First-principles data

GGA-PBE predicts that a 2D slab of ordered HfS0.5Se1.5 (+1.5% equibiaxial in-plane strain) has a lowest zone-centre optic mode frequency (negative when imaginary) of 31.43 cm⁻¹. PET-OMat-S (machine-learned potential) gives Hg4Se5Sn [I4/mmm, No. 139] a lowest zone-centre optic mode frequency (negative when imaginary) of 21.36 cm⁻¹. GGA-PBE gives zincblende gallium(III) antimonide [F-43m, No. 216] (+1% uniaxial deformation along [111]) a lowest zone-centre optic mode frequency (negative when imaginary) of 208.8 cm⁻¹. SevenNet-l3i5+D3(BJ) (machine-learned potential) gives a 2D slab of BiI6Sb a lowest zone-centre optic mode frequency (negative when imaginary) of 29.30 cm⁻¹. MACE-MPA-0 (machine-learned potential) gives Bi2Cu3PS6 [P-3m1, No. 164] a lowest zone-centre optic mode frequency (negative when imaginary) of -226.6 cm⁻¹. PET-MAD-S 1.6 (machine-learned potential) gives ZrIr3Si3Ge [Pm] a lowest zone-centre optic mode frequency (negative when imaginary) of 45.21 cm⁻¹. SevenNet-l3i5 (machine-learned potential) gives hexagonal close-packed zinc metal a lowest zone-centre optic mode frequency (negative when imaginary) of 54.39 cm⁻¹. PET-OMAD-S (machine-learned potential) predicts that CKNTe [Pbcm, No. 57] has a lowest zone-centre optic mode frequency (negative when imaginary) of 42.28 cm⁻¹. PBE+D3 gives Bi2Cd3Cl8S2 [C2/m, No. 12] a lowest zone-centre optic mode frequency (negative when imaginary) of -26.00 cm⁻¹. GGA-PBEsol predicts that ordered Mg0.25Zn0.75O [Cm, No. 8] has a lowest zone-centre optic mode frequency (negative when imaginary) of 97.80 cm⁻¹. DFT-LDA gives a 2D slab of ordered GaSe0.5S0.5 a lowest zone-centre optic mode frequency (negative when imaginary) of 61.62 cm⁻¹. optB88-vdW gives AsLi2NPb [P4/mmm, No. 123] (-1% biaxial strain parallel to (001)) a lowest zone-centre optic mode frequency (negative when imaginary) of -63.21 cm⁻¹.